DFT results

| Formula | Case | Functional | Remark | Result |
|---|---|---|---|---|
| InGaZnO4 (amorphous, low density, 5.53 g/cm³) | Ga atom (bonded to 5 O; 3.91 Å from the defect) at an O vacancy holding one H (charge -1; as H on metal; the missing O was bonded to 2 In and 1 Ga; nearest metals In at 1.4 Å, In at 2.1 Å, Ga at 2.7 Å, Ga at 3.2 Å and Zn at 3.2 Å) | DFT-r2SCAN | not checked against measurements; a learned potential made the glass; it may ionize in a larger cell; metals trap two of the electrons, and in HSE06 such forms are almost never as stable as charge +1; without the cell's charged background, about 0.2 eV higher per unit of positive charge; with the core hole its sign may differ | initial-state Ga 1s binding-energy shift (relative to its element's mean in the defect-free film) -0.35 eV; initial-state Ga 1s binding-energy shift (relative to the same atom without the defect) -0.14 eV |
| amorphous multicomponent oxide with In, Ga and Zn cations in a mole ratio of 1:3:2 | Ga atom (neighbours O at 1.82, 1.83, 1.84 and 1.93 Å; nearest metal Ga at 3.09 Å), non-defective cell, melt-quench realization 5 | DFT-r2SCAN | not checked against measurements; a learned potential made the glass | initial-state Ga 1s binding-energy shift (relative to its element's mean in the defect-free film) -0.15 eV |